Computed values

a polar Pca2_1 Hf₀.₅Zr₀.₅O₂(001) slab between the Ta faces of two TaN(111) electrodes shorted together (8 cation planes thick, ordered alloy, rock-salt TaN strained to fit the film, abrupt single-domain model, polarization counted from cubic fluorite, polarized from bottom to top, with one O moved from the film's outermost layer into the electrode at the top interface, one per 79 Å², neutral cell) was studied in RPBE on r2SCAN+rVV10 geometries (remark: not checked against measurements; an electrode reconstructed; the vacancy moved or changed its form; the defect is spread over several sites; an unfinished lab check has two electrodes in the wrong order), where its energy to move that O into the electrode equals 1.30 eV.